r2SCAN run on Ta₂Pd₂AlIn [#115] finished: bulk elastic modulus = 160 GPa
PET-OMAD-S (machine-learned potential) run on WAl₂Mo₂C₅ [#160] finished: bulk elastic modulus = 260 GPa
PBEsol run on Ag₂CaBr₄ [#12] finished: bulk elastic modulus = 22 GPa
GFN1-xTB (tight binding) run on SiGe₇ [#115] finished: bulk elastic modulus = 70 GPa
PET-MAD-S 1.6 (machine-learned potential) run on Hf2RuPdAs2 [I-42d] finished: bulk elastic modulus = 167 GPa
PBEsol run on CrPt2Ag [P4/mmm] finished: bulk elastic modulus = 204 GPa
PET-MAD-S 1.6+D3(BJ) (machine-learned potential) run on Cs₃MoO₃F₃ [#146] finished: bulk elastic modulus = 34 GPa
r2SCAN run on FeIr₃ [#221] (remark: not the ground state; doubtful) finished: bulk elastic modulus = 360 GPa
EAM (force field) run on MgTi₃Fe₈ [#160] finished: bulk elastic modulus = 174 GPa
PBEsol run on CdPb₄S₃Se₂ [#139] finished: bulk elastic modulus = 52 GPa
PBEsol run on V₆NiBi₂ [#189], in the Ti₆NiBi₂ lattice finished: bulk elastic modulus = 55 GPa
r2SCAN run on niobium monoselenide [#63] finished: bulk elastic modulus = 156 GPa